DFT results

Si3Ge (P-4m2) with Bi on 0.521% of the Si sites (1.9×10²⁰ cm⁻³), ordered alloy, periodic array of neutral dopants, site beside 2 Si and 2 Ge, at the undoped r2SCAN lattice, site symmetry mm2, no spin-orbit coupling by DFT-r2SCAN (remark: the same calculation in HSE06 missed its lab check; another form is close in energy, and other methods may prefer it; the sampled k-points may miss some valleys) => EF − EV 0.757 eV, m*_opt (electrons) 0.471 m0, unscreened free-carrier plasma energy 0.743 eV
vanadium aluminium carbide (V₂AlC) [P6₃/mmc, No. 194], vacancy-mediated Sb diffusion, substituting for Al, as a complex with a vacant Al site by DFT-r2SCAN (remark: not checked against measurements; activation energies built on it missed their lab check) => barrier to migration parallel to the (001) plane 0.91 eV, energy of the highest solute–vacancy exchange transition state above the lowest-energy solute–vacancy pair 0.58 eV